Simulation summary

- InAl3N4 [Pm], neutral N vacancy (site 4 of 8), 32-atom cell: r²SCAN net magnetic moment of the simulation cell (spin only) 1 μB, highest spin moment of any atom 0.058 μB
- Cu2CdSiS2Se2 [C2], Ga-for-Cd substitution, substituted fraction x = 1/4: DD-r2SCANH (remark: doubtful) net magnetic moment of the simulation cell (spin only) 0.500 μB, highest spin moment of any atom 0.139 μB
- AgNCO [R-3], Co-for-Ag substitution, dopant: Co, 16.7%: BEEF-vdW net magnetic moment of the simulation cell (spin only) 2 μB, highest spin moment of any atom 1.890 μB
- Ba3Fe3Si2TaO14 [P321], neutral Ta-on-Fe antisite, simulation box of 46 atoms: r²SCAN (remark: not the ground state) net magnetic moment of the simulation cell (spin only) 23 μB, highest spin moment of any atom 3.867 μB
- Cd4Hg2Se3Te3 [P3m1], Ag-for-Hg substitution (next to 1 Se and 3 Te), substituted fraction x = 1/6: PBE0 (remark: doubtful) net magnetic moment of the simulation cell (spin only) 0.000 μB, highest spin moment of any atom 0.000 μB
- Ag3PSe4 [Pmn21], Ni substituting for Ag (site 2 of 2), 1 in 12: r2SCAN+rVV10 net magnetic moment of the simulation cell (spin only) 1 μB, highest spin moment of any atom 0.834 μB
- fergusonite YNbO4 [C2/c], Zn-for-Nb substitution, substituted fraction x = 1/4: PBEsol net magnetic moment of the simulation cell (spin only) 3 μB, highest spin moment of any atom 0.628 μB
- GaAlBN3 [P21], neutral Al-site vacancy, simulation box of 36 atoms: MS1 net magnetic moment of the simulation cell (spin only) 3 μB, highest spin moment of any atom 0.526 μB
- CaTiF6 [R-3], Ta substituting for Ti, 1 in 4: PBEsol (remark: doubtful) net magnetic moment of the simulation cell (spin only) 1 μB
- K2VCl3F [Immm], S-for-Cl substitution (next to 1 V), substituted fraction x = 1/15: r2SCAN+D3(BJ)-ATM (remark: not the ground state) net magnetic moment of the simulation cell (spin only) 14 μB, highest spin moment of any atom 2.376 μB
- ordered In0.75Ga0.25P0.375As0.625 [P1], neutral Ga-on-P antisite (next to 2 Ga and 2 In), simulation box of 32 atoms: HSE06 (remark: doubtful) net magnetic moment of the simulation cell (spin only) 0.500 μB, highest spin moment of any atom 0.076 μB
- Cs2TeCl4Br2 [I4/mmm], neutral Cs-site vacancy, simulation box of 36 atoms: MS-B86bl (remark: doubtful: the moment doesn't fit the electron count, so bands are partly filled on this k-mesh) net magnetic moment of the simulation cell (spin only) 0.750 μB, highest spin moment of any atom 0.032 μB
- tavorite LiCoSO4F, Mn-for-Co substitution (site 1 of 2), substituted fraction x = 1/4: PBEsol net magnetic moment of the simulation cell (spin only) 14 μB, highest spin moment of any atom 4.271 μB
- CaFeTeO6 [P312], neutral interstitial Ca, simulation box of 27 atoms: LAK net magnetic moment of the simulation cell (spin only) 14 μB, highest spin moment of any atom 3.982 μB
- Li5HF4 [R-3m], neutral Li-site vacancy (site 2 of 3), simulation box of 40 atoms: LDA net magnetic moment of the simulation cell (spin only) 1 μB, highest spin moment of any atom 0.198 μB
- Te2SeO7, Bi substituting for Te in a sheet, 1 in 8: mBEEF net magnetic moment of the simulation cell (spin only) 1 μB, highest spin moment of any atom 0.179 μB